Simulation summary

## Ca3Th2ZrN6 (C2/m)
r2SCAN meta-GGA results
energy above the ground-state hull: 47 meV/atom
atomisation energy per atom: 6.02 eV/atom
ρ_calc: 6.70 g/cm^3
formation enthalpy with spin-orbit coupling: -1.639 eV/atom

## Am1 Cr1 O6 (C2, monoclinic)
r²SCAN+rVV10 results
2p-projected electron count per O site in the occupied bands: 4.4
oxygen 2p band centre (filled states only, valence band top at zero): -2.57 eV

## Lu1 Ru1 (Pm3̄m, cubic)
r2SCAN meta-GGA results
computed E_g: 0.00 eV

## Ga6 Nb1 V5 (P2/m, monoclinic)
r2SCAN meta-GGA results
electric field gradient (EFG) V_zz at niobium nuclei: 4.77 ×10²¹ V/m²
(V_xx − V_yy)/V_zz at the Nb site: 0.29
magnitude of the Nb quadrupole coupling constant: 36.9 MHz
Nb NQR frequency ν_NQR (highest line): 6.11 MHz

## Al4 O12 Sb2 Sr1 (I4/m, tetragonal)
r2SCAN meta-GGA results
computed E_g^dir: 4.23 eV
computed E_g^SOC: 4.23 eV

## Br1 Cl2 Na1 Sn1 (P2₁/m, monoclinic)
HSE06 hybrid DFT results
computed E_g^dir: 3.48 eV
computed E_g^SOC: 3.27 eV
computed SOC-corrected minimum direct gap: 3.41 eV

## Au1 Br5 Rb2 (I4mm, tetragonal)
r²SCAN+rVV10 results
electron effective mass in the ab plane: 0.63 m_e
effective electron mass in the c direction: 32 m_e

## Zr4O5N2 (P1)
r2SCAN meta-GGA results
C44: 107 GPa
C55: 128 GPa
C66: 135 GPa
C14: -1.0 GPa
C15: -0.4 GPa
C16: -0.1 GPa

## Ag1 Hf1 Pd1 (I4mm, tetragonal)
r2SCAN meta-GGA results
electric field gradient (EFG) V_zz at hafnium nuclei: 4.75 ×10²¹ V/m²
(V_xx − V_yy)/V_zz at the Hf site: 0.00
magnitude of the Hf quadrupole coupling constant: 387 MHz
Hf NQR frequency ν_NQR (highest line): 82.9 MHz
electric field gradient (EFG) V_zz at palladium nuclei: -6.38 ×10²¹ V/m²
(V_xx − V_yy)/V_zz at the Pd site: 0.00

## C₁₇H₁₀Br₂F₂N₆ (P2₁/m, monoclinic)
HSE06 hybrid DFT results
computed E_g: 3.56 eV

## La1 Pd1 Tl1 (P6̄2m, hexagonal)
r2SCAN meta-GGA results
R(450 nm): 43 %
R(550 nm): 52 %
R(633 nm): 56 %
R(650 nm): 56 %

## double perovskite Eu₂HoTaO₆
r2SCAN meta-GGA results
magnitude of the Ta quadrupole coupling constant: 359 MHz
Ta NQR frequency ν_NQR (highest line): 71.8 MHz